| compound | symmetry | system | method | result |
|---|---|---|---|---|
| orthorhombic MgSn2O3 | Cmme | atomically thin sheet, 2-layer | rev-vdW-DF2 | E_vac − E_CBM 3.75 eV |
| GeC | R-3m | - | HSEsol | computed direct gap Eg,dir 2.402 eV |